Calculated properties

* Sc2HfGe7Te12(110) slab (C2/m): r2SCAN+rVV10 surface energy 0.39 J/m2
* CdInAlSnN4 (I-4): the study of doping limits (r2SCAN, against HSE06's band edges) p-type doping limit above the valence-band top 2.35 eV, n-type doping limit below the conduction-band bottom -1.09 eV
* Li4HgCdSn2S8 (P-42m): HSE06 calculated band gap 2.72 eV
* Li9WN5 (I-4): a fit to the RPA's screening (on r2SCAN's bands) inverse range of the screening 1.29 Å⁻¹